{"compound": "P-6m2 NbN(10-10) on Fm-3m K2SiF6(111)", "method": "r²SCAN+rVV10 with HSE06 band edges", "remark": "this method failed a lab check: a barrier's change between two metals on one substrate", "Schottky barrier Φn [eV]": 5.73, "Schottky barrier Φp [eV]": 4.47}
{"compound": "CuSe2 on AlN(000-1)", "method": "r²SCAN with HSE06 band edges", "remark": "this method failed its lab check", "Schottky barrier Φn [eV]": 3.90, "Schottky barrier Φp [eV]": 1.71}
{"compound": "tetragonal W5Si3(100) on cubic K2SnCl6(100)", "method": "r²SCAN+rVV10", "remark": "this method failed a lab check: work of separation", "ideal work of separation [J/m²]": 0.40}
{"compound": "CoAl on GaSb(001)", "method": "r²SCAN", "energy per unit interface area [J/m²]": 1.38}
{"compound": "Pd(001) bonded to Sc2Si2O7(110)", "method": "r²SCAN+rVV10", "interfacial separation [Å]": 1.93}
{"compound": "trigonal Se(10-10) on a cubic Xe(111) substrate", "method": "r²SCAN+rVV10 with HSE06 band edges", "valence-band edge of Se above that of Xe [eV]": 2.62, "conduction-band edge of Se above that of Xe [eV]": -2.77}
{"compound": "tetragonal AgGaTe2(110) on a cubic GaSb(110) substrate", "method": "r²SCAN+rVV10 with dielectric-dependent hybrid r²SCAN band edges", "remark": "not checked against measurements", "valence-band edge of AgGaTe2 above that of GaSb [eV]": -0.55, "conduction-band edge of AgGaTe2 above that of GaSb [eV]": 0.03}
{"compound": "tetragonal TiAlN2(001) [rock salt (100)] on cubic C(100)", "method": "r²SCAN+rVV10", "minimum distance across the interface d_min [Å]": 2.05}
{"compound": "Fd-3m YRh2(100) on Fm-3m LiCl(100)", "method": "r²SCAN+rVV10", "minimum distance across the interface d_min [Å]": 2.49, "interface dipole Δ [eV]": 1.25}
{"compound": "hexagonal MoP(10-11) on rhombohedral IrF3(0001)", "method": "r²SCAN+rVV10", "minimum distance across the interface d_min [Å]": 2.12, "interface dipole Δ [eV]": -2.33}
{"compound": "hexagonal AuSn(10-11) on cubic TiC(100)", "method": "r²SCAN+rVV10", "ideal work of separation [J/m²]": 1.78, "minimum distance across the interface d_min [Å]": 2.22, "Φ(AuSn) − Φ(TiC) [eV]": -0.27}
{"compound": "P6/mmm La10Si8O3(10-10) on P3221 SiO2(10-10)", "method": "r²SCAN+rVV10", "minimum distance across the interface d_min [Å]": 2.24}
{"compound": "P-3m1 La2O3(0001) on F-43m ZnS(111)A", "method": "r²SCAN+rVV10 with HSE06 band edges", "valence-band edge of La2O3 above that of ZnS [eV]": -1.32, "conduction-band edge of La2O3 above that of ZnS [eV]": 0.55}
{"compound": "Hf3Si2/Si(111) stack, with segregated Al", "method": "r²SCAN with HSE06 band edges", "remark": "this method failed its lab check", "Schottky barrier Φn [eV]": 0.40, "Schottky barrier Φp [eV]": 0.72}
{"compound": "cubic LaPt2(110) on cubic MgAl2O4(110)", "method": "r²SCAN+rVV10", "remark": "this method failed a lab check: work of separation", "ideal work of separation [J/m²]": 2.01}
{"compound": "Ag(001) bonded to ZnWO4(010)", "method": "r²SCAN+rVV10", "interfacial separation [Å]": 2.23}
{"compound": "P21/c Sr2B2O5(001) on Pnma YCrO3(100)", "method": "r²SCAN+rVV10", "ideal work of separation [J/m²]": 1.28, "minimum distance across the interface d_min [Å]": 2.30, "interface dipole Δ [eV]": -1.23}
{"compound": "Tl(0001) bonded to Ni2Si(100)", "method": "r²SCAN+rVV10", "ideal work of separation [J/m²]": 1.76, "interfacial work of adhesion (bounded above by 2γ of the metal) [J/m²]": 0.94, "contact angle (CA) [deg]": 0, "interfacial separation [Å]": 1.93}
{"compound": "hexagonal Na3As(0001) on a trigonal CaCd2As2(0001) substrate", "method": "r²SCAN+rVV10 with HSE06 band edges", "valence-band edge of Na3As above that of CaCd2As2 [eV]": -0.75, "conduction-band edge of Na3As above that of CaCd2As2 [eV]": -0.94}
{"compound": "CaNb/amorphous HfSiO4", "method": "r²SCAN", "remark": "a learned potential made the glass; this method failed a lab check: effective work function on HfO₂", "eWF [eV]": 3.649}
{"compound": "YNi5/AlN(0001) stack", "method": "r²SCAN", "energy per unit interface area [J/m²]": 1.65}
{"compound": "P6/mmm SrAg5(10-10) on Pnma SnS(100)", "method": "r²SCAN+rVV10", "remark": "this method failed a lab check: work of separation", "ideal work of separation [J/m²]": 0.93}
{"compound": "Ga0.5625In0.4375Sb/InSb0.3125As0.6875 grown on InAs0.625Sb0.375(001)", "method": "HSE06 + spin-orbit coupling", "remark": "a layer has next to no gap", "conduction-band edge of InSb0.3125As0.6875 above that of Ga0.5625In0.4375Sb [eV]": -0.593, "valence-band edge of Ga0.5625In0.4375Sb above that of InSb0.3125As0.6875 [eV]": 0.303, "calculated bandgap of Ga0.5625In0.4375Sb [eV]": 0.258, "calculated bandgap of InSb0.3125As0.6875 [eV]": -0.032}
{"compound": "La0.5Y0.5ScO3/BaTiO3 on BaTiO3(001)", "method": "a dielectric-dependent hybrid + spin-orbit coupling", "remark": "this method failed a lab check: barrier for electrons", "conduction-band edge of BaTiO3 above that of La0.5Y0.5ScO3 [eV]": -2.815}
{"compound": "bilayer Li2Pt(OH)6", "method": "r²SCAN+rVV10", "remark": "this method failed a lab check: normal stiffness", "out-of-plane interlayer stiffness [GPa/nm]": 225.6}
{"compound": "InSb0.1875P0.8125/GaSb0.875As0.125 grown on InAs0.1875P0.8125(001)", "method": "HSE06 + spin-orbit coupling", "conduction-band edge of GaSb0.875As0.125 above that of InSb0.1875P0.8125 [eV]": 0.501, "valence-band edge of InSb0.1875P0.8125 above that of GaSb0.875As0.125 [eV]": -0.681, "calculated bandgap of InSb0.1875P0.8125 [eV]": 0.813, "calculated bandgap of GaSb0.875As0.125 [eV]": 0.632}
{"compound": "hexagonal InGaO3(11-20) with a cubic ScSb(100) overlayer", "method": "r²SCAN+rVV10 with HSE06 band edges", "remark": "this method failed a lab check: a barrier's change between two metals on one substrate", "Schottky barrier Φn [eV]": -0.20, "Schottky barrier Φp [eV]": 3.50}
{"compound": "tetragonal HfSiO4(101) on cubic Ir(100)", "method": "r²SCAN+rVV10", "remark": "this method missed its lab check", "bulk static εr of the film material along the surface normal": 11.4, "optical permittivity ε_opt of the film material (bulk crystal, along the film normal)": 3.77}
{"compound": "hexagonal BN(0001) on hexagonal Al5C3N(0001)", "method": "r²SCAN+rVV10", "ideal work of separation [J/m²]": 0.38, "minimum distance across the interface d_min [Å]": 3.39, "interface dipole Δ [eV]": -0.31}
{"compound": "Pnma HfSi(001) on Fm-3m CaF2(111)", "method": "r²SCAN+rVV10", "minimum distance across the interface d_min [Å]": 2.14, "interface dipole Δ [eV]": 0.86}
{"compound": "orthorhombic Pd7Se4(010) on TiO2(101) [P4_2/mnm]", "method": "r²SCAN+rVV10", "remark": "this method failed a lab check: work of separation", "ideal work of separation [J/m²]": 0.81}
{"compound": "K(110) bonded to C-terminated Ti3AlC(001)", "method": "r²SCAN+rVV10", "ideal work of separation [J/m²]": 0.94, "interfacial work of adhesion (bounded above by 2γ of the metal) [J/m²]": 0.26, "contact angle (CA) [deg]": 0, "interfacial separation [Å]": 2.75}